DFT results

## Ti$_2$Zn$_3$Sn [Cmmm, #65]
r²SCAN results
theoretical density: 6.98 g/cm^3
decomposition energy (negative if stable): 65 meV atom⁻¹
cohesive energy of the solid: 3.07 eV atom⁻¹
electronic density of states at the Fermi level N(E$_F$): 0.50 per eV per atom

## Cu$_6$InO$_8$ [Fm-3m, #225]
r2SCAN+U results
bulk modulus B$_0$: 147 GPa